Calculated properties

- Mg2Pb3Se3S2 (space group Imm2), +0.75% uniaxial strain along [100]: HSE06 hybrid DFT d<sub>max</sub> from Pb to its first coordination shell 3.211 Å, average transverse strain -0.208 %
- lead ruthenium oxide (PbRuO<sub>3</sub>) (space group Pnma), pressurized to 2 GPa: DFT (PBEsol) d<sub>max</sub> from Pb to its first coordination shell 2.491 Å, volume strain ε<sub>V</sub> -1.053 %